Computed values

BEEF-vdW gives SnGeSeTe (space group #160) ((0001)-plane biaxial strain: -3%) an energy relative to the unstrained cell of 10.56 meV/atom and a mean in-plane stress, positive in tension of -1.770 GPa.
r²SCAN-L gives Mg3Zr (space group #187) an energy of formation of 0.02 eV/atom.
PBEsol gives Au2GaAlO4 (space group Pnnm) a mean electron mass of 0.46 m_e.
HSE06 predicts that MgYZr2C (space group #123) has a calculated band gap of 0.00 eV.
PBEsol gives Pb2Sn2Se3Te (space group #8) a shear modulus (Hill average) of 28.49 GPa, a Young's modulus (Hill average) of 71.61 GPa, a highest zone-centre vibration of the computed cell of 134.5 cm⁻¹, a Poisson's ratio (Hill average) of 0.257, a longitudinal speed of sound in a polycrystal of 3.430 km/s and a transverse speed of sound in a polycrystal of 1.962 km/s.
PBEsol gives Zr4B2TeSe (space group P-6m2) (remark: without LO-TO splitting) a top optical phonon of 527 cm-1.
LDA gives ZrTa2C (space group Cmmm) (+1% biaxial strain in the (001) plane) a density of states within about 0.2 eV of the Fermi level of 0.562 states/eV per atom and a mean Fermi velocity of 3.382 10⁵ m/s.
r2SCAN gives RhNiAl2 (space group Fm-3m) an energy of formation of -0.86 eV/atom.